DFT results

Calculations on Hf4S7Se in No. 156 (-2.25% biaxial strain in (0001), no Poisson relaxation) with r²SCAN+rVV10 yield a harmonic average of the effective mass of holes over crystal directions of 0.338 m₀, an energy relative to the unstrained structure of 13.94 meV per atom and a mean in-plane stress σ_∥ (positive = tensile) of -4.431 GPa.